According to optB88-vdW, a sheet of Ta2WS6 (Cm) (2 layers) has a density of states within about 0.2 eV of the Fermi level of 0.545 states/eV per atom.

At the r2SCAN meta-GGA level, TiNbB₂ (Amm2) shows a density of states within about 0.2 eV of the Fermi level of 0.381 states/eV per atom and a mean Fermi velocity of 4.666 10⁵ m/s.

According to DFT (PBE), Tl₂WCl₆ (Fm3̄m) has a density of states within about 0.2 eV of the Fermi level of 1.209 states/eV per atom.

According to DFT (PBEsol), the (001) surface of MoNi4 (I4/m) (3.5 Å film) has a density of states within about 0.2 eV of the Fermi level of 1.336 states/eV per atom.

According to DFT (PBEsol), the (100) surface of AuTlSe2 (I-4m2) (5.5 Å film) (remark: doubtful: the cells may differ in a second way, such as a distortion that only some of them made, so their differences needn't come from the stated change) has a density of states within about 0.2 eV of the Fermi level of 0.718 states/eV per atom.

According to DFT (PBE), FeCo₂Pt₃ (010) (C2/m) (d_slab = 3.8 Å) has a density of states within about 0.2 eV of the Fermi level of 1.170 states/eV per atom, a spin polarisation near the Fermi level of -68.29 % and a largest spin moment on one atom of 3.147 μB.

At the DFT (PBE) level, hcp hafnium (112̄0) (d_slab = 8.0 Å) (remark: doubtful) shows a density of states within about 0.2 eV of the Fermi level of 0.793 states/eV per atom.

According to DFT (PBE), gold (110) (d_slab = 10.1 Å) has a density of states within about 0.2 eV of the Fermi level of 0.324 states/eV per atom.

At the DFT (PBE) level, Nb₂W₃Mo₂ (001) (C2/m) (d_slab = 14.0 Å) shows a density of states within about 0.2 eV of the Fermi level of 0.714 states/eV per atom.

According to DFT-LDA, the (010) surface of CoFe2 (Cmmm) (5.9 Å film) (remark: doubtful) has a density of states within about 0.2 eV of the Fermi level of 0.881 states/eV per atom and a spin polarisation near the Fermi level of -32.85 %.

According to vdW-DF-cx, BaCuRuAs₂ (100) (I4̄m2) (d_slab = 8.3 Å) has a density of states within about 0.2 eV of the Fermi level of 0.609 states/eV per atom.

According to r2SCAN meta-GGA, VMoN₂ (101̄0) (P6₃/mmc) (d_slab = 12.1 Å) has a density of states within about 0.2 eV of the Fermi level of 0.459 states/eV per atom.